Ag5Al, (10-10) film, ~9 Å thick ({11-20} of the parent hexagonal lattice) / HSE03 / calculated band gap 0.0 eV
LaO6ScSnSr (No. 146) / PBEsol / hole effective mass mh* harmonically averaged over directions 1.451 m0
Mo4GaSe8 (I-4m2) / HSE06 / maximum atom-resolved spin moment 0.249 Bohr magnetons
SrSnS2 (Cm), (010) surface, 5.9 Å film / MACE-MPA-0 (machine-learned potential) / E_surf 0.2 J m⁻²